Calculated properties

With HSE06, we obtain for oxygen on a monolayer of Ru on Pd on Ru(0001) at +4% strain a O adsorption energy at 1/4 ML of -4.06 eV, a O adsorption energy from 1/4 to 1/2 ML of -3.16 eV, a O adsorption energy from 1/2 to 1 ML of -2.46 eV and a change in work function at 1/4 ML of 0.12 eV.